We ran MACE-MPA-0 (machine-learned potential) on TaW2Nb2 in #139 and found that its stiffness matrix element C44 is 39.00 GPa, its ν (Hill average) is 0.378, its speed of sound (longitudinal, polycrystalline) is 4.919 km/s, its vt (polycrystal) is 2.180 km/s and its Debye characteristic temperature from elastic data is 283.1 K.
When GaBP2 in P-4m2 is calculated with PET-OMAD-S (machine-learned potential), the stiffness matrix element C44 is 86.47 GPa, the ν (Hill average) is 0.244, the theoretical Vickers hardness (Hv, empirical model) is 10.70 GPa, the speed of sound (longitudinal, polycrystalline) is 7.384 km/s, the vt (polycrystal) is 4.297 km/s and the Debye characteristic temperature from elastic data is 570.3 K.